Simulation summary

Within HSE06, the (100) facet of SrPdP (space group I41md) (d_slab = 6.3 Å) (remark: doubtful: it includes the strain energy of another functional's geometry) is found to have a γ_surf of 1.1 J/m2.

Ir incorporated on the Pt sublattice (Ir(Pt)) (site 3 of 4) in Pt9InSn2 (space group P4/mmm) (substitution level 1/36) was studied in vdW-DF2, where its DOS within ~0.4 eV of E_F equals 0.474 states/eV per atom.

SnPt2STe2Se3 (space group Cm) was studied in HSE06+D3(BJ), where its calculated band gap equals 0.5 eV.

Within r2SCAN+D3(BJ)-ATM, the (110) surface of TaAu5 (space group C2/m) (5.6 Å film) (remark: doubtful: it includes the strain energy of another functional's geometry) is found to have a γ_surf of 1.4 J/m2.

Within MACE-MPA-0 (machine-learned potential), BaIrNiZn (space group R3m) (remark: without LO-TO splitting) is found to have a top zone-centre optical mode of 208 1/cm.

Within HISS, Zn3SSe2 (space group Cc) is found to have a calculated lowest direct bandgap of 3.051 eV.

Rb incorporated on the Ba sublattice (Rb(Ba)) (6-fold site) in gurimite (Ba3V2O8) (substitution level 1/6) was studied in vdW-DF-C09, where its total spin magnetic moment of the cell equals 1 μ_B and its largest on-site spin moment equals 0.288 μ_B.

A two-dimensional (2D) nanosheet of IrSF was studied in MVS, where its calculated maximum gap around the Fermi energy equals 2.424 eV and its calculated gap between the highest occupied and lowest unoccupied levels equals 2.424 eV.